| formula | space group | theory | result |
|---|---|---|---|
| La2Ru2Rh | Cmce | r2SCAN+rVV10 | net magnetic moment 0.0 μB/atom |
| Na3FeO4 | Fmm2 | r2SCAN+U | largest atomic moment 2.40 μB; magnetisation 0.00 T; lead of parallel spins over the best other order -17 meV per magnetic atom |
| Pd2ZrAl(10-13) surface | P63/mmc | r2SCAN meta-GGA | surface energy 1.8 J/m2 |
| Bi2MgZrO6 | R3 | r2SCAN meta-GGA | density 7.63 g/cm³; energy above competing phases 47 meV/atom; cohesive energy 5.21 eV/atom |